First-principles data

Task: estimate the r2SCAN+U shifted to the HSE06 gap result for calcium indium chromium oxide (CaInCr$_2$O$_8$) (I$\bar{4}$m2).
Answer: computed blueshift of the absorption onset from the bandgap 0.11 eV, lowest photon energy with direct absorption coefficient α$_{dir}$ ≥ 10 μm⁻¹ 2.09 eV, optical absorption coefficient for vertical transitions at a wavelength of 589 nm 15 per μm and ideal solar cell efficiency for a 0.5 μm thick absorber with direct absorption only 20.3 %

Q: What does r2SCAN+rVV10 give for Au3VTe4 (P-43m)?
A: The n(Au 5d) per atom summed over filled states is 9.6, the centre of gravity of the occupied Au 5d states with respect to the top of the valence band is -4.76 eV, the n(V 3d) per atom summed over filled states is 3.9, the centre of gravity of the occupied V 3d states with respect to the top of the valence band is -1.85 eV, the n(Te 5s) per atom summed over filled states is 1.9 and the centre of gravity of the occupied Te 5s states with respect to the top of the valence band is -11.81 eV.

Task: estimate the r2SCAN meta-GGA result for Sr2HoTaO6 (P21/c).
Answer: cell volume per atom 14.0 Å³ per atom

Q: What does r2SCAN meta-GGA give for vanadium manganese phosphide (V$_2$Mn$_{12}$P$_7$) (P$\bar{6}$)?
A: The logarithmic volume derivative of the magnetic moment is 1.34 and the B is 130 GPa.